Sb₃Ga₃Se₆Te₂S, free-standing 2D crystal by GGA-PBE (remark: doubtful: it includes the strain energy of another functional's geometry) -> enthalpy of mixing from the two-dimensional end members SbGaSe₂Te and SbGaSe₂S of the same structure type -4.267 meV/atom